DFT results

When a neutral vacancy on the S sublattice (V_S) in a sheet of Nb2CSSe (35-atom cell) is calculated with GGA-PBEsol, the density of electronic states g(E) within roughly 0.4 eV on either side of the Fermi level is 0.301 states/eV per atom. We ran r²SCAN on Au substituting for Te (4-fold site) in Ga2Te5 (I4/m) (1 in 20) and found that its a-axis length is 8.092 angstrom, its lattice constant c is 6.916 angstrom, its avg. dopant–NN distance (4 neighbors) is 2.817 angstrom and its ΔV/V (per-atom volumes) is -1.482 %. We ran AM05 on Pt substituting for Y in YB6 (Pm-3m) (1 in 4) and found that its density of electronic states g(E) within roughly 0.4 eV on either side of the Fermi level is 0.110 states/eV per atom. When the (101) surface of tetragonal Ti3CoZn2 intermetallic (P4/mmm) (11.5 Å film) is calculated with GGA-PBEsol, the surface formation energy is 2.0 J m⁻². We ran r²SCAN on the (110) surface of tetragonal ZnAl intermetallic (P4/mmm) (9.9 Å film) and found that its surface formation energy is 1.0 J m⁻². When neutral Co on the Mo site (Co_Mo) (next to 2 Co, 8 Mo and 2 Pt) in tetragonal Mo6CoPt intermetallic (P4/mmm) (32-atom cell, from the pure elements) is calculated with HSE (remark: doubtful: it includes the strain energy of another functional's geometry), the ΔEf is 0.5 eV. We ran DFT-LDA on MnPt5 (Cmmm) (remark: doubtful: it includes the strain energy of another functional's geometry) and found that its enthalpy of formation is -0.2 eV per atom. When the (100) surface of Ag3AsS4 (Pmn21) (3.9 Å film) is calculated with PET-OMat-S (machine-learned potential), the surface formation energy is 0.3 J m⁻². When Si-site Nb (Nb_Si) in zinc-blende Si0.5Ge0.5 (1 in 27) is calculated with HSE (remark: doubtful: it includes the strain energy of another functional's geometry), the ΔE_sub is 2.9 eV. We ran GGA-PBEsol on the (110) surface of cubic CuInSn intermetallic (F-43m) (4.5 Å film) and found that its surface formation energy is 0.7 J m⁻². When Si-site Ge (Ge_Si) in tetragonal Ga2SiTe (I-42d) (1 in 8) is calculated with MACE-MPA-0 (machine-learned potential), the ΔE_sub is -0.2 eV. We ran HSE03 on Sn-site Bi (Bi_Sn) in rhombohedral TiSn3S7Se (R3m) (1 in 6) and found that its calculated E_LUMO − E_HOMO is 0.000 eV. We ran r²SCAN on W-site vanadium (site 5 of 5) in monoclinic W5MoIr5Cu intermetallic (Pm) (1 in 10) and found that its density of electronic states g(E) within roughly 0.4 eV on either side of the Fermi level is 0.603 states/eV per atom. When orthorhombic Al3PAsSb (C222) is calculated with GGA-PBEsol, the enthalpy of formation is -0.3 eV per atom. We ran r²SCAN on orthorhombic Bi2S2Te (Fmmm) and found that its cell volume per atom is 28 A^3/atom. When Sn-site Sb (Sb_Sn) in hexagonal zirconium tin carbide Zr5Sn3C (P6_3/mcm) (1 in 12) is calculated with GGA-PBEsol, the ΔE_sub is -0.4 eV.